Q: What does r²SCAN+rVV10 give for monoclinic CaTe4Y2 in C2/m?
A: The volume is 34 Å³/atom.

Task: estimate the HSE06 result for rhombohedral aluminum monotelluride in R3m.
Answer: calculated band gap 1.7 eV

Q: What does r²SCAN+rVV10 give for monoclinic Bi4Se5 in C2/m?
A: The energy of formation is -0.2 eV/atom.

Q: What does r²SCAN+U give for hexagonal InO3V in P63mc (remark: the magnetic order is undecided)?
A: The largest atomic moment is 1.51 μB, the magnetisation is 0.39 T and the lead of parallel spins over the best other order is -1 meV per magnetic atom.

Task: estimate the DD-RSH-CAM with spin-orbit coupling result for BaZrSe3 in Pnma.
Answer: calculated excess of the least direct gap over the band gap by DD-RSH-CAM 0.00 eV

Task: estimate the r²SCAN result for Cu3Zn3In in R-3m.
Answer: energy of formation 0.0 eV/atom

Q: What does r²SCAN give for cubic Mg6P12Sn5 in I-43m?
A: The density is 2.94 g/cm³, the energy above competing phases is 236 meV/atom and the cohesive energy is 3.11 eV/atom.

Task: estimate the r²SCAN+rVV10 result for orthorhombic BaF5Tl in Pmn21.
Answer: volume 15 Å³/atom